DFT results

HSE06 on r2SCAN geometries run on amorphous In-Ga-O with In:Ga = 1:1, In atom (neighbours O at 2.02, 2.07 and 2.16 Å; nearest metal In at 3.12 Å; 2.83 Å from the defect) with the most spin in its sphere at interstitial H (charge 0; as a hydroxyl; nearest metals Ga at 2.4 Å, Ga at 2.6 Å, In at 2.7 Å, In at 2.8 Å and Ga at 2.8 Å) (remark: not checked against measurements; a learned potential made the glass; this method's Ga and In couplings were 30 to 70% too small in two measured radicals; the isotropic part lacks core polarization; this form is never the stable one in HSE06) finished: isotropic hyperfine constant A_iso of ¹¹⁵In = 4841 MHz, principal ¹¹⁵In hyperfine coupling constant of least magnitude = 4721 MHz, middle eigenvalue of the In-115 hyperfine matrix (ordered by magnitude) = 4724 MHz, principal hyperfine parameter A_ii of ¹¹⁵In (largest in magnitude) = 5079 MHz
HISS run on N-doped amorphous In-Zn-O (one N_O, In:Zn = 1:3), at an O site originally bonded to Zn at 1.92 Å, Zn at 2.15 Å, In at 2.17 Å, In at 2.43 Å, Fermi level at the conduction band minimum, against ½N2 and ½O2 (remark: a learned potential made the glass; not checked against measurements, and a related check on crystals missed; one site in one model) finished: formation energy of the defect in the +1 charge state = 6.04 eV
ωB97X-D3(BJ) run on gaseous FeCpMe(CO), name: carbonyl(cyclopentadienyl)(methyl)iron finished: Hirshfeld partial charge on iron = 0.17 e, q_Hirshfeld(Cp) = -0.01 e, Hirshfeld partial charge on the methyl (Me) ligand = -0.18 e, Hirshfeld charge on the CO ligand = 0.02 e, integrated spin density on the Fe atom (Hirshfeld partitioning) = 1.99, Hirshfeld spin population ρ_s(Cp) = 0.07
optB88-vdW//r2SCAN+rVV10 run on non-crystalline Si3N4 with 4.3 surface NH2 and 4.3 surface NH per square nanometer, reaction N-H* + SiMe2Cl2 → N-SiMe2Cl* + HCl (SiMe2Cl2 = dichlorodimethylsilane), 1.16 nm² cell (remark: r2SCAN+rVV10 missed its lab check on barriers; its edge-sharing tetrahedra may be unusually reactive; one patch of a glass that a learned potential made; the slab has a lower form) finished: activation barrier relative to the adsorbed state = 0.58 eV, transition-state energy relative to the separated reactants = -0.10 eV